[r2SCAN on HSE06 geometries] alpha-aluminium oxide, C_Al-Ca_Al associate, charge +1, spin 1/2, about C1 symmetry, nucleus: Al with 6 O at 1.83 to 1.97 Å, 1.83 Å from the atom with the most spin (remark: a lower, rearranged state exists; the isotropic part lacks core polarization): isotropic ²⁷Al hyperfine coupling a = -22.5 MHz, axial ²⁷Al hyperfine coupling b (A∥ = a + 2b) = 0.68 MHz
[DD-PBE0 on HSE06 geometries] wurtzite AlN in P63mc, K on Al's site, charge -1, spin 1/2, about Cs symmetry, nucleus: Al with 4 N at 1.87 to 1.90 Å, 4.48 Å from the atom with the most spin, mean of 2 alike (remark: the isotropic part lacks core polarization): isotropic ²⁷Al hyperfine coupling a = 4.91 MHz, axial ²⁷Al hyperfine coupling b (A∥ = a + 2b) = 1.52 MHz